Relaxed structures from a DFT study of the 180° domain wall on (11-20) in wurtzite Al0.083In0.917N

They can include metastable forms and reference structures, such as a clean host or a free molecule. Learned potentials proposed many of the starting structures, and made any amorphous part.

The alloy with the wall at one place (Al10In110N120), relaxed in r2SCAN+rVV10:
240
Lattice="11.2946 0 0.0011 0 12.1176 -0.0001 0.0022 3.0283 26.3743" pbc="T T T"
N 8.795 3.206 0.742
In 11.012 3.257 0.918
N 0.383 5.273 0.928
In 2.592 5.317 0.949
In 8.253 5.268 0.888
N 6.055 5.354 0.934
N 3.242 9.429 0.93
N 8.866 9.417 0.871
In 5.451 9.459 0.92
In 11.063 9.453 0.948
In 8.373 11.48 0.938
N 3.213 3.306 0.966
In 5.419 3.336 0.962
In 2.531 11.418 0.982
N 6.174 11.448 0.985
N 0.311 11.521 1.109
N 0.327 2.111 2.648
In 8.271 2.281 2.615
In 8.21 8.386 2.63
In 2.497 2.282 2.68
N 6.127 2.308 2.682
N 8.869 6.333 2.661
In 11.025 6.348 2.654
N 3.246 6.363 2.686
In 5.399 6.371 2.686
N 0.423 8.372 2.663
In 2.577 8.39 2.667
N 6.059 8.417 2.689
N 3.288 12.421 2.685
In 5.417 12.419 2.729
N 9.109 12.407 2.732
Al 11.022 12.413 2.689
N 0.391 11.523 4.258
N 3.225 3.304 4.425
In 5.385 3.267 4.444
N 8.889 3.303 4.405
In 11.044 3.268 4.401
N 0.398 5.32 4.417
In 2.561 5.339 4.443
N 6.061 5.307 4.435
N 3.235 9.411 4.437
N 8.877 9.384 4.426
In 11.037 9.45 4.393
In 2.57 11.449 4.446
In 8.212 5.332 4.462
In 5.396 9.457 4.457
In 8.213 11.443 4.466
N 6.038 11.528 4.614
N 0.394 8.384 6.148
In 11.049 12.428 6.127
N 5.995 2.126 6.188
N 0.466 2.326 6.186
In 2.628 2.299 6.223
In 8.162 2.344 6.191
N 3.279 6.348 6.192
In 5.436 6.34 6.201
In 10.983 6.343 6.176
In 8.226 8.337 6.195
In 2.558 8.367 6.181
N 6.076 8.379 6.172
N 3.459 12.414 6.173
Al 5.388 12.427 6.184
N 8.918 12.457 6.232
N 8.814 6.246 6.343
N 6 11.521 7.761
In 5.449 3.317 7.921
In 10.982 3.355 7.906
N 8.8 3.511 7.928
N 6.278 5.322 7.914
Al 8.193 5.346 7.925
N 0.434 5.358 7.916
In 2.566 5.35 7.946
N 3.227 9.38 7.948
In 5.382 9.444 7.893
N 8.899 9.417 7.919
In 11.054 9.404 7.935
N 0.46 11.432 7.891
In 2.625 11.437 7.919
N 3.292 3.339 7.984
In 8.167 11.43 7.953
N 8.796 6.285 9.497
N 0.399 2.319 9.644
In 10.969 6.347 9.647
In 5.443 6.356 9.63
N 6.067 8.414 9.648
In 2.564 2.317 9.73
N 6.079 2.349 9.712
In 8.227 2.338 9.687
N 3.283 6.347 9.701
N 0.386 8.375 9.726
In 2.559 8.378 9.723
In 8.219 8.39 9.667
N 3.308 12.428 9.686
In 5.46 12.425 9.662
In 10.982 12.408 9.66
N 8.8 12.345 9.831
N 8.962 3.343 11.428
N 6.053 5.343 11.42
In 8.207 5.34 11.374
N 0.421 5.379 11.414
In 5.427 9.44 11.416
N 8.81 9.59 11.398
N 0.464 11.403 11.372
N 6.28 11.428 11.424
Al 8.203 11.415 11.42
In 5.318 3.326 11.468
In 11.1 3.324 11.45
In 2.573 5.321 11.456
N 3.27 9.444 11.46
In 10.979 9.432 11.474
In 2.589 11.473 11.454
N 3.149 3.235 11.619
N 8.865 12.292 12.991
N 0.609 2.214 13.096
In 8.275 2.229 13.101
N 6.118 2.311 13.13
N 8.881 6.415 13.093
In 11.08 6.457 13.146
In 8.235 8.435 13.139
In 11.08 12.369 13.131
Al 2.541 2.266 13.15
N 3.214 6.413 13.165
In 5.419 6.407 13.153
In 2.545 8.418 13.185
N 6.037 8.423 13.174
In 5.457 12.446 13.156
N 3.239 12.62 13.155
N 0.321 8.513 13.313
N 2.676 3.202 14.817
N 11.083 5.304 14.949
In 0.452 3.296 14.95
In 6.077 3.284 15.016
N 8.275 3.29 14.974
In 3.218 5.257 14.967
N 5.416 5.295 15
In 8.881 5.313 14.964
Al 0.456 9.447 14.985
N 8.183 9.396 15.048
N 2.392 9.497 15.037
In 6.023 9.485 15.039
N 11.063 11.214 14.966
In 8.849 11.383 14.981
In 3.214 11.46 14.984
N 5.433 11.534 15.139
N 11.131 8.484 16.516
N 5.49 2.106 16.726
In 3.32 2.282 16.654
In 8.875 2.277 16.741
N 11.028 2.271 16.679
N 2.578 6.346 16.687
In 0.43 6.403 16.654
In 6.091 6.375 16.7
N 8.248 6.368 16.716
In 3.202 8.396 16.69
N 5.351 8.382 16.727
In 8.97 8.389 16.733
In 0.414 12.359 16.67
N 2.538 12.431 16.734
Al 6.101 12.412 16.702
N 8.028 12.388 16.731
N 5.508 11.496 18.286
In 0.439 3.334 18.42
N 2.606 3.328 18.399
In 6.09 3.288 18.448
N 11.051 5.376 18.422
In 0.388 9.393 18.416
In 6.132 9.413 18.441
In 3.32 11.412 18.433
N 10.983 11.413 18.436
N 8.246 3.342 18.508
N 5.441 5.341 18.475
In 3.275 5.364 18.463
In 8.9 5.405 18.526
N 2.546 9.406 18.466
In 8.841 11.371 18.498
N 8.299 9.274 18.614
N 11.073 2.331 20.2
In 0.393 6.406 20.191
N 2.553 6.38 20.206
In 6.138 6.417 20.209
In 3.255 8.404 20.212
N 5.396 8.428 20.192
Al 8.929 8.441 20.216
N 10.843 8.397 20.152
In 0.393 12.395 20.197
N 2.556 12.397 20.186
In 6.125 12.406 20.169
In 3.244 14.428 20.189
N 5.401 14.42 20.217
N 8.309 6.613 20.274
In 8.919 14.395 20.254
N 8.288 12.317 20.369
N 8.391 9.484 21.787
N 11.049 5.363 21.942
In 0.331 9.406 21.901
In 6.197 9.412 21.916
In 3.257 11.394 21.941
N 5.396 11.398 21.912
Al 8.927 11.376 21.909
N 10.837 11.415 21.932
In 0.448 3.343 21.969
N 2.607 3.335 21.963
In 6.068 3.351 21.959
N 8.219 3.375 21.952
In 3.273 5.374 21.959
N 5.437 5.399 21.967
In 8.903 5.408 21.999
N 2.494 9.392 21.953
N 8.305 12.32 23.489
In 0.41 6.361 23.718
N 2.556 6.368 23.722
In 3.266 8.387 23.692
N 5.438 8.394 23.662
In 8.896 8.38 23.657
N 11.036 8.386 23.689
In 0.389 12.399 23.658
N 2.543 12.422 23.678
In 6.135 12.412 23.653
In 3.266 14.435 23.743
N 5.436 14.443 23.747
In 8.885 14.437 23.7
N 11.028 14.427 23.718
In 6.14 6.364 23.765
N 8.304 6.295 23.894
N 8.348 3.522 25.437
Al 8.958 5.334 25.42
N 10.874 5.321 25.379
In 0.397 9.394 25.441
In 6.037 9.427 25.439
N 8.232 9.393 25.409
In 3.213 11.412 25.434
N 5.421 11.448 25.417
In 8.892 11.398 25.363
In 0.304 3.338 25.495
N 2.497 3.322 25.46
In 6.135 3.393 25.473
In 3.2 5.315 25.454
N 5.369 5.35 25.455
N 2.599 9.388 25.453
N 11.087 11.423 25.456

The alloy with the wall at one place (Al10In110N120), relaxed in r2SCAN+rVV10:
240
Lattice="11.2946 0 -0.0034 0 12.1176 0.0008 -0.0082 3.0302 26.374" pbc="T T T"
N 3.167 3.214 0.733
In 5.38 3.252 0.896
N 8.825 3.276 0.928
In 11.037 3.324 0.935
N 0.403 5.324 0.919
In 2.6 5.255 0.883
N 6.04 5.272 0.892
In 8.243 5.313 0.914
N 3.292 9.443 0.912
Al 11.003 9.441 0.933
N 0.402 11.208 0.897
In 2.623 11.435 0.904
In 8.262 11.417 0.932
In 5.453 9.493 0.952
N 9.073 9.46 1.03
N 6.056 11.541 1.065
N 0.337 8.498 2.474
N 5.977 2.115 2.633
N 0.462 2.268 2.645
In 2.616 2.272 2.578
N 3.221 6.365 2.604
In 5.38 6.361 2.608
In 11.041 6.417 2.606
In 2.508 8.399 2.579
N 6.12 8.366 2.621
N 3.468 12.408 2.629
Al 5.388 12.414 2.627
In 11.057 12.363 2.601
In 8.144 2.287 2.688
N 8.896 6.351 2.661
In 8.259 8.389 2.7
N 8.925 12.411 2.706
N 6.01 11.502 4.197
N 3.228 3.333 4.345
In 5.384 3.297 4.363
N 8.87 3.342 4.431
In 11.034 3.33 4.371
N 6.067 5.333 4.364
N 0.388 5.389 4.395
In 2.553 5.366 4.387
N 3.271 9.365 4.351
In 5.428 9.414 4.361
In 10.999 9.398 4.353
N 0.456 11.408 4.39
In 2.624 11.411 4.354
In 8.171 11.373 4.437
In 8.217 5.406 4.465
N 8.83 9.311 4.58
N 0.401 2.312 6.145
In 2.562 2.311 6.118
N 6.069 2.325 6.139
N 3.278 6.382 6.13
In 5.438 6.413 6.115
In 10.974 6.415 6.146
N 0.429 8.414 6.112
In 2.569 8.402 6.126
N 6.275 8.417 6.091
N 3.286 12.411 6.129
In 5.438 12.403 6.091
In 10.989 12.401 6.132
In 8.218 2.281 6.192
N 8.802 6.619 6.211
Al 8.19 8.452 6.163
N 8.813 12.309 6.29
N 8.73 9.487 7.733
In 5.485 9.408 7.841
In 10.926 9.415 7.833
N 6.276 11.416 7.832
Al 8.187 11.377 7.84
N 3.215 3.338 7.886
In 5.376 3.345 7.889
N 8.899 3.378 7.895
In 11.047 3.353 7.902
N 0.39 5.399 7.902
In 2.555 5.379 7.883
N 6.066 5.367 7.869
In 8.21 5.409 7.935
N 3.323 9.396 7.868
N 0.427 11.4 7.878
In 2.565 11.399 7.869
N 8.803 12.327 9.417
N 6.086 2.319 9.642
N 3.278 6.382 9.639
N 0.381 8.4 9.592
In 2.553 8.395 9.611
N 6.082 8.382 9.621
In 8.223 8.38 9.597
N 3.281 12.421 9.612
In 5.438 12.406 9.572
In 10.972 12.41 9.601
N 0.384 2.319 9.691
In 2.55 2.316 9.657
In 8.233 2.329 9.65
In 5.425 6.355 9.655
In 10.966 6.372 9.688
N 8.804 6.29 9.834
N 6.251 5.304 11.323
N 8.89 9.391 11.348
In 8.241 11.398 11.292
N 3.265 3.344 11.38
In 5.457 3.336 11.406
In 11.039 3.396 11.429
N 8.819 3.511 11.384
In 2.608 5.348 11.367
Al 8.173 5.314 11.368
N 0.445 5.368 11.374
N 3.213 9.396 11.375
In 5.417 9.406 11.359
In 11.083 9.418 11.38
In 2.587 11.418 11.365
N 6.051 11.418 11.357
N 0.373 11.457 11.381
N 8.329 6.223 13.064
In 6.104 6.326 13.212
N 5.441 8.343 13.226
In 8.848 8.297 13.2
N 11.045 8.344 13.243
In 3.232 8.351 13.249
N 2.558 12.442 13.239
In 6.047 12.453 13.229
N 8.26 12.462 13.172
In 3.155 2.348 13.277
N 5.355 2.332 13.313
In 8.86 2.378 13.252
In 0.389 6.327 13.278
N 2.583 6.354 13.256
In 0.364 12.52 13.255
N 11.083 2.461 13.399
In 8.949 5.309 14.919
In 8.884 11.411 14.939
Al 0.418 3.333 14.982
N 2.344 3.324 15.014
N 8.178 3.325 15.016
N 11.113 5.145 14.983
In 3.202 5.31 14.988
N 5.355 5.336 14.951
In 0.426 9.396 14.968
N 2.582 9.395 14.989
In 6.073 9.38 14.983
N 8.225 9.361 14.97
In 3.255 11.424 14.969
N 5.414 11.428 14.996
N 11.03 11.417 14.967
In 6.058 3.326 15.06
N 11.068 2.437 16.558
In 3.249 2.361 16.746
In 0.427 6.298 16.723
In 6.065 6.296 16.731
N 8.221 6.331 16.67
N 11.048 8.339 16.708
N 2.579 12.443 16.731
N 8.234 12.408 16.741
In 0.417 12.484 16.701
In 8.897 2.349 16.774
N 2.587 6.334 16.772
N 5.412 8.345 16.753
In 3.249 8.37 16.752
In 8.898 8.359 16.764
In 6.074 12.478 16.762
N 5.429 2.432 16.933
In 0.411 3.34 18.431
N 2.541 3.34 18.5
Al 6.084 3.339 18.498
N 8.012 3.351 18.514
N 5.484 5.159 18.491
In 3.303 5.332 18.532
N 10.98 5.347 18.487
In 8.832 5.37 18.497
In 0.365 9.374 18.491
N 2.519 9.381 18.496
In 6.132 9.365 18.498
In 3.237 11.399 18.48
N 5.398 11.38 18.472
In 8.898 11.364 18.508
N 11.051 11.439 18.46
N 8.303 9.272 18.65
N 5.475 2.439 20.079
In 3.295 2.349 20.23
N 10.988 2.337 20.183
In 6.119 6.34 20.208
In 0.365 6.388 20.234
N 5.373 8.344 20.211
In 3.24 8.379 20.242
Al 8.91 8.377 20.241
N 10.826 8.389 20.229
In 0.431 12.44 20.243
N 2.594 12.435 20.245
N 8.198 12.421 20.232
In 6.051 12.466 20.197
In 8.835 2.344 20.259
N 2.532 6.358 20.266
N 8.29 6.546 20.254
N 8.299 9.316 21.811
In 6.124 9.382 21.925
In 0.355 3.328 21.979
N 2.517 3.325 21.976
In 6.114 3.332 21.96
In 3.225 5.346 22.033
N 5.388 5.344 21.951
In 8.893 5.371 21.999
N 11.046 5.384 22.018
In 0.373 9.378 21.962
N 2.532 9.375 21.998
In 3.241 11.412 22.015
N 5.414 11.42 21.968
In 8.893 11.415 21.982
N 11.043 11.426 22.012
N 8.285 3.271 22.152
In 6.014 6.357 23.732
N 8.155 6.377 23.745
In 3.236 8.34 23.75
N 5.39 8.402 23.69
In 8.893 8.383 23.693
N 2.514 12.481 23.738
In 6.142 12.459 23.707
N 8.312 12.615 23.722
N 5.349 14.434 23.691
Al 8.897 14.449 23.726
N 10.813 14.458 23.717
In 0.476 6.355 23.805
N 11.045 8.382 23.757
In 0.36 12.473 23.791
In 3.217 14.501 23.765
N 2.643 6.263 23.918
N 8.229 3.195 25.3
In 6.02 3.326 25.445
Al 3.271 5.307 25.446
N 5.199 5.275 25.377
In 8.824 5.252 25.42
N 2.572 9.424 25.445
In 6.037 9.436 25.435
N 8.243 9.469 25.428
In 3.233 11.423 25.441
In 0.354 3.311 25.452
N 2.572 3.543 25.466
N 10.983 5.304 25.461
In 0.373 9.493 25.477
N 5.447 11.465 25.452
In 8.896 11.495 25.489
N 11.105 11.538 25.642

The alloy with the wall at one place (Al10In110N120), relaxed in r2SCAN+rVV10:
240
Lattice="11.2946 0 0 0 12.1176 0 -0.0162 3.0319 26.3738" pbc="T T T"
N 3.178 3.213 0.729
In 5.391 3.252 0.893
N 8.835 3.275 0.924
In 11.048 3.323 0.933
N 0.413 5.323 0.917
In 2.61 5.254 0.878
N 6.051 5.272 0.89
In 8.254 5.312 0.911
N 3.302 9.443 0.908
Al 11.013 9.441 0.933
In 5.463 9.493 0.948
N 0.413 11.207 0.893
In 2.634 11.435 0.899
In 8.272 11.417 0.929
N 9.083 9.459 1.027
N 6.067 11.542 1.062
N 0.346 8.497 2.47
N 5.987 2.116 2.632
N 0.473 2.267 2.639
In 2.627 2.271 2.574
N 3.231 6.364 2.599
In 5.389 6.361 2.606
In 11.051 6.416 2.607
In 2.518 8.398 2.574
N 6.129 8.367 2.618
N 3.479 12.408 2.623
Al 5.399 12.414 2.624
In 11.067 12.362 2.599
In 8.153 2.286 2.683
N 8.906 6.35 2.658
In 8.268 8.388 2.695
N 8.935 12.41 2.703
N 6.02 11.503 4.196
N 3.238 3.333 4.342
N 3.28 9.363 4.347
In 2.633 11.409 4.348
In 5.393 3.298 4.364
N 8.881 3.341 4.425
In 11.045 3.329 4.369
N 6.076 5.333 4.363
N 0.396 5.388 4.395
In 2.563 5.366 4.382
In 5.438 9.414 4.357
In 11.008 9.396 4.353
N 0.466 11.405 4.384
In 8.181 11.372 4.436
In 8.226 5.405 4.462
N 8.839 9.309 4.577
N 0.416 2.31 6.138
In 2.577 2.309 6.114
N 6.076 2.33 6.143
N 3.289 6.379 6.124
In 5.448 6.414 6.112
In 10.975 6.415 6.146
N 0.437 8.409 6.109
In 2.576 8.397 6.118
N 6.282 8.419 6.089
N 3.297 12.41 6.119
In 5.447 12.408 6.087
In 11.001 12.4 6.127
In 8.224 2.277 6.182
N 8.805 6.617 6.21
Al 8.195 8.449 6.156
N 8.827 12.307 6.29
N 8.741 9.488 7.725
In 5.49 9.418 7.84
In 10.931 9.41 7.835
N 6.292 11.418 7.825
Al 8.198 11.373 7.845
N 3.236 3.34 7.883
In 5.394 3.342 7.908
N 8.909 3.383 7.879
In 11.051 3.352 7.896
N 0.398 5.389 7.897
In 2.559 5.371 7.875
N 6.072 5.366 7.873
In 8.215 5.407 7.943
N 3.333 9.401 7.857
N 0.451 11.384 7.861
In 2.587 11.402 7.867
N 8.805 12.304 9.418
In 2.577 2.295 9.629
N 6.118 2.333 9.649
In 8.306 2.299 9.619
N 3.212 6.385 9.619
In 5.415 6.394 9.614
N 0.347 8.408 9.593
In 2.573 8.394 9.583
N 6.072 8.392 9.599
In 8.26 8.365 9.564
N 3.311 12.431 9.579
In 5.516 12.424 9.568
In 11.027 12.412 9.566
N 0.365 2.31 9.659
In 11.021 6.38 9.671
N 8.806 6.301 9.808
In 8.823 11.409 11.415
N 2.533 3.341 11.493
In 0.35 3.351 11.549
In 6.124 3.384 11.517
N 8.354 3.509 11.457
In 3.213 5.334 11.483
Al 8.952 5.325 11.469
N 10.869 5.32 11.53
N 5.383 5.351 11.476
In 0.367 9.433 11.495
N 2.565 9.407 11.473
In 6.062 9.398 11.484
N 8.26 9.38 11.46
In 3.249 11.41 11.462
N 5.447 11.418 11.469
N 11.02 11.459 11.486
N 8.316 6.224 13.041
In 8.951 2.395 13.223
In 0.395 6.298 13.237
In 6.143 6.33 13.194
N 2.534 6.356 13.22
In 8.899 8.313 13.186
N 11.046 8.342 13.23
In 3.258 8.364 13.201
N 5.419 8.354 13.228
N 2.574 12.429 13.207
In 0.421 12.476 13.23
In 6.084 12.458 13.214
N 8.239 12.483 13.172
In 3.21 2.353 13.251
N 5.372 2.36 13.259
N 11.114 2.424 13.425
N 5.361 5.349 14.946
In 8.959 5.306 14.918
In 8.896 11.416 14.942
Al 0.442 3.325 14.998
N 2.371 3.317 15.004
In 6.069 3.335 15.047
N 8.194 3.315 14.993
N 11.128 5.137 14.984
In 3.202 5.317 14.972
In 0.439 9.383 14.976
N 2.597 9.382 14.973
In 6.078 9.39 14.992
N 8.234 9.362 14.968
In 3.264 11.418 14.969
N 5.424 11.446 14.993
N 11.047 11.409 14.967
N 11.081 2.434 16.568
In 3.262 2.363 16.741
In 0.434 6.291 16.717
In 6.071 6.297 16.727
N 8.228 6.331 16.664
N 11.054 8.332 16.712
In 3.258 8.369 16.743
N 2.588 12.444 16.725
N 8.247 12.412 16.741
In 0.426 12.48 16.697
In 8.906 2.355 16.763
N 2.596 6.334 16.762
N 5.421 8.348 16.754
In 8.902 8.361 16.76
In 6.086 12.482 16.761
N 5.444 2.438 16.922
In 0.422 3.339 18.434
N 2.553 3.339 18.496
Al 6.095 3.342 18.491
N 8.023 3.352 18.509
N 5.494 5.162 18.49
In 3.313 5.332 18.523
N 10.99 5.345 18.489
In 8.842 5.371 18.492
In 0.374 9.371 18.489
N 2.529 9.38 18.489
In 6.142 9.368 18.498
In 3.247 11.398 18.475
N 5.408 11.383 18.469
In 8.909 11.364 18.506
N 11.062 11.436 18.462
N 8.313 9.273 18.649
N 5.486 2.44 20.073
In 3.306 2.349 20.226
N 10.998 2.335 20.186
In 6.129 6.341 20.205
In 0.375 6.388 20.23
N 8.3 6.547 20.25
N 5.383 8.345 20.209
In 3.25 8.379 20.236
Al 8.92 8.377 20.238
N 10.836 8.388 20.231
In 0.442 12.439 20.24
N 2.605 12.435 20.24
N 8.209 12.422 20.229
In 6.061 12.467 20.194
In 8.845 2.345 20.253
N 2.543 6.358 20.259
N 8.309 9.316 21.809
N 5.398 5.344 21.948
In 6.134 9.382 21.923
In 0.365 3.328 21.976
N 2.527 3.325 21.972
In 6.125 3.333 21.955
In 3.235 5.346 22.027
In 8.903 5.371 21.995
N 11.057 5.384 22.018
In 0.384 9.378 21.959
N 2.542 9.375 21.993
In 3.252 11.412 22.01
N 5.425 11.42 21.965
In 8.904 11.415 21.979
N 11.054 11.426 22.013
N 8.296 3.271 22.148
In 6.024 6.357 23.728
N 8.166 6.377 23.741
In 3.247 8.34 23.745
N 5.401 8.402 23.687
In 8.903 8.383 23.69
N 2.525 12.481 23.734
In 6.152 12.46 23.704
N 8.322 12.615 23.718
N 5.36 14.435 23.686
Al 8.908 14.449 23.722
N 10.823 14.457 23.717
In 0.487 6.354 23.801
N 11.055 8.382 23.758
In 0.371 12.473 23.788
In 3.228 14.501 23.76
N 2.654 6.263 23.914
N 8.24 3.194 25.297
In 0.364 3.311 25.448
In 6.031 3.326 25.441
Al 3.282 5.307 25.442
N 5.211 5.275 25.375
In 8.835 5.251 25.415
N 2.582 9.424 25.441
In 6.047 9.436 25.432
N 8.253 9.469 25.425
In 3.244 11.422 25.436
N 5.458 11.465 25.449
N 2.582 3.543 25.461
N 10.993 5.304 25.46
In 0.383 9.493 25.474
In 8.906 11.495 25.485
N 11.115 11.537 25.642

The alloy with the wall at one place (Al10In110N120), relaxed in r2SCAN+rVV10:
240
Lattice="11.2946 0 0 0 12.1176 0 -0.0162 3.0319 26.3738" pbc="T T T"
N 3.17 3.215 0.739
In 5.383 3.253 0.9
N 8.829 3.276 0.932
In 11.042 3.324 0.942
N 0.406 5.324 0.923
In 2.603 5.255 0.887
N 6.044 5.273 0.9
In 8.247 5.313 0.919
N 3.295 9.444 0.918
Al 11.007 9.442 0.941
N 0.405 11.209 0.903
In 2.626 11.436 0.91
In 8.266 11.417 0.938
In 5.456 9.494 0.958
N 9.077 9.46 1.036
N 6.06 11.542 1.071
N 0.34 8.499 2.479
N 5.98 2.116 2.637
N 0.465 2.268 2.65
In 2.619 2.272 2.583
N 3.224 6.365 2.608
In 5.383 6.362 2.616
In 11.044 6.417 2.613
In 2.512 8.399 2.584
N 6.123 8.367 2.628
N 3.471 12.409 2.634
Al 5.391 12.415 2.632
In 11.06 12.363 2.609
In 8.146 2.287 2.69
N 8.899 6.352 2.665
In 8.261 8.389 2.705
N 8.928 12.411 2.712
N 6.012 11.503 4.204
N 3.23 3.333 4.353
In 5.386 3.298 4.366
N 8.873 3.344 4.431
In 11.037 3.33 4.38
N 6.068 5.335 4.375
N 0.391 5.388 4.398
In 2.556 5.367 4.391
N 3.273 9.366 4.356
In 5.431 9.415 4.367
In 11.001 9.398 4.361
N 0.458 11.408 4.397
In 2.626 11.412 4.36
In 8.173 11.374 4.443
In 8.219 5.407 4.468
N 8.833 9.312 4.586
In 2.561 2.311 6.124
N 6.071 2.327 6.141
N 3.283 6.383 6.133
In 5.442 6.415 6.126
In 10.976 6.414 6.15
N 0.431 8.412 6.116
In 2.571 8.402 6.129
N 6.277 8.42 6.1
N 3.287 12.412 6.135
In 5.439 12.404 6.097
In 10.989 12.399 6.142
N 0.402 2.311 6.152
In 8.22 2.282 6.189
N 8.803 6.62 6.214
Al 8.192 8.453 6.168
N 8.814 12.31 6.297
N 8.733 9.49 7.738
In 10.93 9.412 7.843
N 6.276 11.42 7.84
Al 8.188 11.379 7.849
N 3.211 3.337 7.896
In 5.372 3.347 7.888
In 11.052 3.346 7.918
N 8.902 3.38 7.891
N 0.397 5.392 7.898
In 2.564 5.382 7.888
N 6.066 5.37 7.886
In 8.212 5.411 7.939
N 3.324 9.399 7.872
In 5.487 9.409 7.852
N 0.426 11.4 7.887
In 2.566 11.402 7.878
N 8.797 12.318 9.433
N 6.068 2.334 9.646
In 8.217 2.325 9.628
N 3.283 6.373 9.648
N 0.381 8.406 9.602
In 2.557 8.393 9.608
N 6.08 8.396 9.637
In 8.224 8.39 9.598
N 3.278 12.419 9.622
In 5.436 12.409 9.577
In 10.968 12.405 9.612
N 0.377 2.319 9.712
In 2.55 2.317 9.668
In 5.44 6.359 9.678
In 10.977 6.369 9.677
N 8.809 6.298 9.828
In 8.207 11.408 11.331
N 3.265 3.334 11.425
In 5.424 3.361 11.415
N 8.805 3.518 11.37
N 0.45 5.346 11.377
N 6.286 5.345 11.398
Al 8.202 5.35 11.397
In 2.573 5.354 11.387
N 3.224 9.402 11.386
In 5.379 9.388 11.398
N 8.901 9.388 11.375
In 11.047 9.405 11.41
In 2.56 11.435 11.39
N 6.059 11.413 11.376
N 0.404 11.452 11.4
In 10.972 3.366 11.468
N 8.841 6.223 12.979
In 8.221 2.362 13.106
In 5.476 6.334 13.129
In 11.063 6.312 13.132
N 3.276 6.351 13.123
N 0.393 8.336 13.142
In 2.601 8.35 13.131
In 8.259 8.291 13.101
N 6.065 8.367 13.136
In 5.404 12.448 13.115
N 3.196 12.46 13.146
N 8.875 12.463 13.063
In 11.073 12.516 13.147
N 6.025 2.338 13.179
In 2.539 2.356 13.185
N 0.315 2.458 13.318
In 8.889 5.278 14.948
N 8.197 3.301 15.021
Al 0.45 3.363 15.009
N 11.109 5.15 14.966
In 3.178 5.326 15.002
N 5.362 5.316 15.007
In 0.377 9.41 15.002
N 2.579 9.39 15.004
In 6.049 9.403 15.012
N 8.251 9.365 14.992
In 3.212 11.403 15.012
N 5.417 11.434 15.016
In 8.842 11.407 14.96
N 11.039 11.423 14.987
In 6.04 3.325 15.087
N 2.385 3.357 15.086
N 11.077 2.445 16.556
In 0.411 6.295 16.697
In 6.071 6.299 16.746
N 8.221 6.333 16.687
N 11.038 8.332 16.722
In 0.416 12.494 16.698
N 2.573 12.455 16.748
In 8.911 2.348 16.768
In 3.268 2.361 16.769
N 2.569 6.348 16.774
N 5.409 8.342 16.761
In 3.247 8.371 16.75
In 8.892 8.359 16.771
N 8.236 12.415 16.753
In 6.08 12.474 16.765
N 5.438 2.421 16.949
In 0.418 3.343 18.434
N 2.546 3.342 18.517
Al 6.092 3.34 18.508
N 8.02 3.349 18.516
N 5.484 5.158 18.504
In 3.302 5.335 18.529
N 10.987 5.349 18.484
In 8.839 5.366 18.508
In 0.368 9.375 18.497
N 2.521 9.382 18.5
In 6.132 9.367 18.508
In 3.239 11.399 18.492
N 5.399 11.381 18.479
In 8.903 11.361 18.515
N 11.055 11.442 18.465
N 8.302 9.272 18.66
N 5.482 2.438 20.087
N 10.992 2.339 20.188
In 3.301 2.351 20.243
In 6.121 6.339 20.216
In 0.369 6.388 20.23
N 5.375 8.343 20.218
In 3.242 8.38 20.246
Al 8.912 8.377 20.247
N 10.828 8.389 20.236
In 0.434 12.441 20.246
N 8.203 12.421 20.237
In 6.056 12.466 20.203
In 8.839 2.344 20.262
N 2.536 6.359 20.267
N 8.293 6.546 20.26
N 2.597 12.438 20.254
N 8.302 9.316 21.818
In 6.127 9.381 21.931
In 0.358 3.329 21.982
N 2.52 3.327 21.986
In 6.119 3.332 21.968
In 3.228 5.347 22.036
N 5.39 5.343 21.96
In 8.898 5.371 22.005
N 11.051 5.386 22.021
In 0.376 9.378 21.965
N 2.535 9.376 22.003
In 3.245 11.413 22.022
N 5.418 11.42 21.974
In 8.897 11.415 21.987
N 11.047 11.427 22.019
N 8.29 3.271 22.157
In 6.018 6.358 23.738
N 5.394 8.402 23.697
In 8.896 8.383 23.699
N 2.517 12.481 23.744
In 6.146 12.459 23.713
N 8.316 12.615 23.727
N 5.353 14.434 23.697
Al 8.901 14.449 23.731
N 10.817 14.458 23.724
In 0.48 6.355 23.807
N 8.159 6.377 23.75
In 3.24 8.341 23.755
N 11.048 8.382 23.764
In 0.364 12.473 23.795
In 3.221 14.501 23.773
N 2.646 6.263 23.923
N 8.233 3.195 25.305
N 5.202 5.275 25.383
In 8.828 5.252 25.424
N 2.576 9.425 25.45
In 6.04 9.437 25.442
N 8.246 9.47 25.434
In 3.237 11.424 25.446
In 0.357 3.311 25.456
In 6.024 3.327 25.451
N 2.575 3.544 25.473
Al 3.274 5.308 25.451
N 10.987 5.305 25.468
In 0.377 9.493 25.48
N 5.451 11.465 25.458
In 8.9 11.495 25.494
N 11.108 11.538 25.65
